Computed values

Q: What does HSE06 on r²SCAN geometries give for an O atom (bonded to 3 Ga; 3.69 Å from the defect) at an O vacancy holding one H (charge -1; as H on metal; the missing O was bonded to 1 In and 2 Ga; nearest metals Ga at 1.3 Å, Ga at 2.0 Å, In at 2.2 Å, Ga at 3.5 Å and Ga at 3.6 Å) in amorphous indium-gallium oxide (1:5 In:Ga) (remark: such values missed their lab check; a learned potential made the glass; metals trap two of the electrons, and in HSE06 such forms are almost never as stable as charge +1)?
A: The C_Q(¹⁷O) is 4.94 MHz.